Calculated properties

compound	case	theory	remark	result
a free-standing (111) film of 8 cation layers cut from cubic P-43m ZrO2	bare, held to its symmetry	one-shot HSE06 on r²SCAN+rVV10 orbitals and geometries	not checked against measurements; keeps its phase only while its symmetry is held; the k-mesh can miss a band edge	depth of the bulk conduction band minimum below the higher of the two surface vacuum levels 2.52 eV; χ (bulk CBM, lower-E<sub>vac</sub> side) 2.44 eV
free-standing (100) slab of polar orthorhombic (Pca21) Hf<sub>0.5</sub>Zr<sub>0.5</sub>O<sub>2</sub> with 6 cation layers	P<sub>s</sub> along c, interleaved Hf and Zr atomic layers, double-sided H<sub>2</sub>O adsorption, 1 per side per 26 Å² cell	r²SCAN+rVV10	not checked against measurements; sensitive to the arrangement of H; the k-mesh can miss a band edge	E<sub>vac</sub> − E<sub>CBM</sub>(bulk) at the positive polar face 2.60 eV; E<sub>ea</sub> relative to the bulk conduction-band edge (negatively polarised face) 2.81 eV